Computed values

MoRb3O3F3 in No. 146
functional: HSE06
energy of formation: -2.49 eV per atom

InGa3As4 (indium gallium arsenide) in No. 25
functional: HISS
lowest optical phonon at the zone centre (negative if imaginary): 65.83 cm⁻¹

YCr2GeSi in I4mm
functional: PBEsol+SOC
remark: not the ground state
density of states within about 0.2 eV of the Fermi level: 0.896 states/eV per atom
largest spin moment on one atom: 0.587 μB
largest orbital moment on one atom, in size: 0.004 μB

NiCo3 intermetallic in No. 221
functional: LDA
energy of formation: 0.01 eV per atom

Ba3Mg2 intermetallic in No. 164
functional: PBEsol
density of states within about 0.2 eV of the Fermi level: 1.344 states/eV per atom
Drude plasma energy (mean over directions): 2.709 eV
Drude plasma energy (in the basal plane): 2.779 eV
Drude plasma energy (along c): 2.562 eV
resistivity times mean free path, ρλ (mean over directions): 22.59 10⁻¹⁶ Ω m²
resistivity times mean free path, ρλ (in the basal plane): 21.75 10⁻¹⁶ Ω m²

Zr3Ti3Sn2P in P-62m
functional: r2SCAN
energy of formation: -0.83 eV per atom

In2Bi2Te5 (indium bismuth telluride) in No. 164
functional: rVV10
calculated band gap: 0.00 eV

K2SrSnTe4 (potassium strontium tin telluride) in No. 121, uniaxially strained by +1.5% along [100]
functional: PBEsol
remark: doubtful
mean electronic relative permittivity: 7.283
long-wavelength refractive index (mean over directions): 2.699